DFT results

Formula	Space group	System	Method	Lowest ω_opt(Γ) (< 0 if imaginary) [cm-1]
Ge₅Si₃	#160	+2.4% uniaxial strain along [11-20]	PET-OMAD-S (machine-learned potential)	53.78